DFT results

1. P42/nmc-phase HfO2 whose cation sites are 3.12% Ca and whose O sites are 1.56% vacant, the vacancies compensating the dopant, coherent with the (111) plane of the polar phase at +3% biaxial strain, in its own most stable orientation, one SQS supercell (Hf31CaO63): r2SCAN+rVV10 (remark: the tetragonal cell is distorted, and is tetragonal only on average) average dynamical charge of Ca, Born (transverse) 2.53 e, average dynamical charge of Hf, Born (transverse) 5.16 e, average dynamical charge of O, Born (transverse) -2.58 e